According to r²SCAN+D3(BJ), In3Se4 (R-3m, No. 166) (at 3 GPa) has a calculated band gap of 0.00 eV. As measured, In3Se4 (phase not stated) has an optical gap of 0.55 eV (approximate, self-doped n-type). At the r2SCAN level, ordered In0.2Ga0.2Al0.6Sb (R3m, No. 160) (R3m order with 14% unlike pairs) shows a calculated band gap of 0.45 eV. At the PET-OMAD-S (machine-learned potential) level, Sc5Bi4Se (I4/m, No. 87) (remark: without LO-TO splitting) shows a highest zone-center phonon frequency of 212 cm⁻¹. According to HSE06+D3, InSe (C2/m, No. 12) (-1% uniaxial strain along [100]) has a lattice constant a of 11.41 Å, a lattice constant b of 4.072 Å, a lattice constant c of 5.199 Å, a density of 5.645 g/cm³, a mean distance to the nearest neighbour of 2.659 Å and a shortest distance from Se to its first shell of neighbours of 2.659 Å. As measured, unstrained InSe (phase not stated) has a density of 5560 kg/m³. According to r2SCAN, CaCoNiGe2 (I-4m2, No. 119) (-2% biaxial strain in the (001) plane) has a net magnetic moment of 0.20 μB per atom. According to r2SCAN, MoCoNi2Si5 (Imm2, No. 44) has a volume of 13.3 Å³ per atom. According to r2SCAN, ordered CdS0.25Se0.5Te0.25 (P4/mmm, No. 123) has a lattice constant a of 4.076 Å, a lattice constant c of 11.46 Å, a density of 6.696 g/cm³, a mean distance to the nearest neighbour of 2.749 Å, a shortest distance from Te to its first shell of neighbours of 2.882 Å and a longest distance from Te to its first shell of neighbours of 3.077 Å. According to PET-OMat-S (machine-learned potential), Nb2Mo5 (R-3m) has a bulk modulus of 229 GPa. At the GLLB-SC level, C2N2Te2 (P2_12_12_1, No. 19) (at 1 GPa) shows a calculated smallest direct gap of 3.467 eV. At the LDA level, Al2Mo2AgCu3 (P4mm, No. 99) shows a density of states within about 0.2 eV of the Fermi level of 0.428 states/eV per atom. At the r²SCAN+rVV10 level, MoTiSSe3 (Pm) shows a density of states within about 0.2 eV of the Fermi level of 0.552 states/eV per atom. At the r2SCAN level, Hg3TeSe2 (Cmc2_1, No. 36) (-1% uniaxial strain along [001]) shows a longest distance from Se to its first shell of neighbours of 2.691 Å and a mean transverse strain of 0.308 %.